DFT results

Formula  Space group  System  Functional  Remark  Result
CdO9Sb2Sr3  No. 164  -  PBEsol  -  volume 13.7 Å³/atom
C7H5P  No. 7  +1% axial strain in the [010] direction  HSE06+BSE  doubtful: the cell may not be fully relaxed  binding energy of the lowest direct exciton 1.676 eV